Simulation summary

At the PBEsol level, Ba1 Ca2 Mg9 (R$\bar{3}$m, #166) shows an incompressibility of 30 GPa.
At the r2SCAN level, Co3 V1 (0001) (R$\bar{3}$m, #166) (19.9 Å thin film) (remark: doubtful) shows a calculated bandgap energy of 0.00 eV.
According to r²SCAN+SOC, Au substituting for Ag (site 3 of 7) in Ag7Al3 (Pm) (1 in 28) (remark: doubtful) has a density of states N(E) averaged over approximately E$_F$ ± 0.4 eV of 0.238 states/eV per atom.
At the DD-r²SCANH level, Cd1 Mg3 S3 Te3 Zn2 (Pm, #6) shows a calculated bandgap energy of 2.25 eV.
According to vdW-DF-C09, Ag1 Pd2 Zn6 (10$\bar{1}$0) (P$\bar{6}$2m, #189) (6.4 Å thin film) (remark: doubtful: it includes the strain energy of another functional's geometry) has a γ$_{surf}$ of 1.81 J m⁻².
According to PBEsol, As1 O4 Pd1 (110) (I4$_1$md, #109) (9.2 Å thin film) has a γ$_{surf}$ of 0.39 J m⁻².
According to PBEsol+DMFT, Fe1 Pd1 Pt4 (110) (P4/mmm, #123) (3.9 Å thin film) has a calculated bandgap energy of 0.00 eV.
According to optB88-vdW, the (100) surface of Ag3In (I4/mmm) (4.2 Å film) has a calculated bandgap energy of 0.00 eV.
According to HSE06, Pd on the Rh site in In2 Rh1 (P4/mmm, #123) (1/8 substitution) has a density of states N(E) averaged over approximately E$_F$ ± 0.4 eV of 0.387 states/eV per atom.
At the optB88-vdW level, Bi on the Pb site (site 1 of 4) in Pb7 S5 Se2 (P$\bar{1}$, #2) (1/14 substitution) shows a calculated maximum gap around the Fermi energy of 0.357 eV and a calculated energy separation between the highest filled and lowest empty states of 0.000 eV.
At the r2SCAN level, Cu1 Pt1 (001) (I4$_1$/amd, #141) (3.8 Å thin film) shows an average nearest-neighbor distance of 2.625 Å, a distance between the top and bottom atomic planes of the slab of 1.841 Å and a separation of the closest pair of atoms of 2.621 Å.
At the MACE-MPA-0 (machine-learned potential) level, Al3 Au1 La3 Si2 (P$\bar{6}$2m, #189) shows a mean atomic volume of 22.1 Å³/atom.